HISS+SOC gives the (100) surface of Ba2HgPSb [P21/m] (7.6 Å film) an E$_{vac}$ − E$_{CBM}$ of 2.31 eV.
r2SCAN+D3(BJ) gives a 2D sheet of ReMoS$_{2}$Se$_{2}$ [No. 6] (1L) a cleavage energy E$_{cl}$ of 0.46 J m⁻².
HISS gives a neutral Mn vacancy in Mn2Cr3FeO8 [R-3m] (28-atom cell) a calculated E$_{gap}$ (HOMO-LUMO) of 0.580 eV, a total spin moment m$_{s}$ of the cell of 11 Bohr magnetons and a max. atomic spin moment m$_{s}$ of 4.239 Bohr magnetons.
r2SCAN+D3(BJ) predicts that a 2D sheet of TiHfSe$_{4}$ [No. 12] (1L) has an E$_{vac}$ − E$_{CBM}$ of 5.38 eV.